Compound & Space group & Case & Functional & Remark & Heat of formation [eV/atom] \\
\hline
MnP₂SnS₆ & C2 & nanosheet, 1 layer & DFT (LDA) & doubtful: it includes the strain energy of another functional's geometry & -0.33 \\